Calculated properties

r2SCAN gives a neutral La vacancy in LaPtCu4 (F-43m) (24-atom cell, from the pure elements) a defect formation energy of 3.7 eV.
LDA gives a Pd-for-Ge substitution in Hf₂Ge (I4/mcm) (25% Pd) a density of electronic states g(E) within roughly 0.4 eV on either side of the Fermi level of 0.689 states/eV per atom.